At the r2SCAN+rVV10 level, rhombohedral InGeI3 in R-3 shows a magnetic moment of 0.00 μB per atom. At the r²SCAN level, orthorhombic ZnIr2S4 in Pnma shows a magnetic moment of 0.00 μB per atom. According to r²SCAN, tetragonal Na4CaPd15 in P4/mmm (remark: the magnetic order is undecided) has a magnetic moment of 0.11 μB per atom. According to r²SCAN, Nb14CoAl6C7 in P63/m has a calculated density of 6.56 g/cm3, a formation energy with respect to competing phases of 65 meV/atom, an E_coh per atom of 6.60 eV per atom and a DOS(E_F) of 0.39 per eV per atom. At the r2SCAN+rVV10 level, tetragonal KPb14MoS16 in I4/mmm shows a calculated energy gap of 0.00 eV. According to r2SCAN+rVV10, monoclinic CrTeO6 in P2_1 (non-spin-polarized) has a calculated density of 4.43 g/cm3 and an E_coh per atom of 4.21 eV per atom. According to band alignment (HSE06, as a correction to r2SCAN), the (100) surface of monoclinic Ca2YGa3HfSi2O14 in C2 (against: SiC) has an electron barrier height Φ_e from cubic SiC calculated with HSE06 of 2.05 eV, a hole barrier height Φ_h from cubic-phase SiC (HSE06) of 1.54 eV and a lower of the HSE06 electron and hole injection barriers from cubic SiC at the lowest-energy surface of 1.54 eV. According to r²SCAN, tetragonal Pt3In5 in I4/mmm has a formation energy of -0.57 eV per atom. According to RPBE, the (210) surface of monoclinic TaW3B4 in Pm (remark: on the TaWB2 side of (210), N next to Ta, H to B and Ta) has a dissociative adsorption barrier of gas-phase NH3 (RPBE) of 0.16 eV, a ΔE‡(NH3* dissociation, RPBE) of 1.23 eV, a transition-state energy E_TS for dissociative adsorption of NH3 with the RPBE functional of 0.16 eV and a RPBE dissociative adsorption energy of NH3 (adjacent fragments) of -0.73 eV. At the HSE level, orthorhombic MgTiN2 in Pnma shows a calculated energy gap of 1.65 eV. At the r²SCAN level, Ba5Sn2O9 in I4/mmm shows a calculated density of 6.46 g/cm3, a formation energy with respect to competing phases of 6 meV/atom and an E_coh per atom of 5.27 eV per atom. According to HSE, monoclinic Li2InBS4 in Pc has a calculated direct gap E_g^dir of 4.01 eV, a calculated electronic band gap E_g with SOC included of 4.00 eV, a calculated density of 2.96 g/cm3 and a formation energy with respect to competing phases of 25 meV/atom. At the derived from HSE06, and from the study of doping limits (r2SCAN+rVV10, against HSE06's band edges) level, tetragonal LiMg2GaTe4 in I-4 shows a separation of the n-type and p-type Fermi-level pinning energies of 0.85 eV. At the r²SCAN level, rhombohedral Sc5Hf3N8 in R-3m shows a formation energy of -2.15 eV per atom. According to r²SCAN, cubic BaThPt4 in F-43m has a formation energy of -0.91 eV per atom. At the r²SCAN level, cubic Rb2LiLaH6 in Fm-3m shows a bulk modulus of 17 GPa. At the HSE level, triclinic K2SnO2 in P-1 shows a calculated direct gap E_g^dir of 2.24 eV and a calculated electronic band gap E_g with SOC included of 2.24 eV. At the r²SCAN level, cubic Hf3Ni3Sb4 in I-43d shows a mean atomic volume of 18.5 Å³ per atom. At the r²SCAN level, the (0001) surface of Th8Zn5Ga3Si10 in P3m1 shows a surface energy σ of 0.69 J/m^2. At the r²SCAN level, tetragonal ordered Mg0.2Zn0.8O in I-4 shows a formation energy of -1.87 eV per atom. At the r2SCAN+rVV10 level, a neutral Ga vacancy in β-GaS in P63/mmc shows a change in net magnetic moment per vacancy of 0.00 μ_B. At the r2SCAN+rVV10 level, hexagonal CsTi12B6O6N6 in P-62m shows a Wulff-shape surface energy Σγ_hkl A_hkl/ΣA_hkl of 0.91 J/m^2, a surface area fraction of the dominant form on the equilibrium crystal shape of 67 %, a flatness of the crystal's equilibrium form of 4.29, an elongation ratio of the Wulff shape of 1, a sphericity of the Wulff shape of 0.66 and a formation energy at a particle size of 5 nm of -1.984 eV per atom. According to r2SCAN+rVV10, orthorhombic indium arsenate in Cmcm has an energy separation to the next conduction band at the CBM of 3.31 eV, a minimum splitting between the top two valence bands near the VBM of 0.24 eV, a smallest principal effective mass of holes of 0.94 m₀, a hole effective mass in the heaviest direction of 5.04 m₀, a magnitude of the exchange splitting of the valence band edge of 0.00 eV and a vertical energy spacing from the valence band edge to the next band below of 0.47 eV. At the r2SCANh level, orthorhombic BiRhHf16Ti6O48 in Cmmm shows a formation energy of -3.41 eV per atom. According to r2SCAN+rVV10, monoclinic Ga2Si5O13 in C2/c has a bulk modulus of 297 GPa. At the r²SCAN level, monoclinic BiIrMo3O12 in P2_1/c shows a mean atomic volume of 18.6 Å³ per atom. At the r2SCAN+rVV10 level, orthorhombic copper(II) fluoride in Pnnm shows a shear modulus of elasticity of 24 GPa and a Young's modulus of 64 GPa. According to r2SCAN+rVV10, monoclinic RbTlLaYSe4 in P2/m has a formation energy of -1.84 eV per atom. According to r2SCAN+rVV10, tetragonal Rb17BaMg9OF35 in I4mm has a calculated density of 4.14 g/cm3, a formation energy with respect to competing phases of 20 meV/atom and an E_coh per atom of 4.46 eV per atom. According to r²SCAN, tetragonal W5Ge in P4/nmm has a formation energy of 0.04 eV per atom. At the HSE level, TlAsS2 in R-3 shows a calculated energy gap of 2.34 eV. Experiment gives TlAsS2 (lorandite, P21/c) a band gap of 1.8 eV. At the DD-RSH-CAM with spin-orbit coupling level, LiSr2Mg2AlN4 in P21/m shows a calculated DD-RSH-CAM E_g(min. direct) − E_g(fundamental) of 0.05 eV.